| formula | space group | theory | result |
|---|---|---|---|
| C10H8N2S2 | P21/c | r2SCAN+rVV10 | mean Bader atomic volume of carbon 9.6 Å³; mean Bader atomic volume of hydrogen 6.4 Å³; mean Bader atomic volume of nitrogen 15.8 Å³; mean Bader atomic volume of sulfur 25.7 Å³ |
| La6Sb3P2Te | C2/m, #12 | r2SCAN+rVV10 | ρλ product along the least favorable axis 56.6 ×10⁻¹⁶ Ω m² |